HSE06 hybrid DFT gives electrons in SrGa12O19 (P63/mmc) a thermopower S with 1e+18 carriers/cm³ at 300 K of -334 uV/K, a thermopower S with 1e+19 carriers/cm³ at 300 K of -152 uV/K and a thermopower S with 1e+20 carriers/cm³ at 300 K of -42 uV/K.